{"formula": "CaRhAl5", "sg": "P4/mmm, #123", "case": "Ga_Al defect (12-fold site), site fraction 1/20", "xc": "PET-MAD-S 1.6 (machine-learned potential)", "energy of substitution [eV]": -0.21}
{"formula": "ScAlO3 perovskite", "sg": "Pnma", "case": "Ta substituting for Al, 1 in 8", "xc": "WC", "remark": "doubtful: it includes the strain energy of another functional's geometry", "energy of substitution [eV]": 4.19}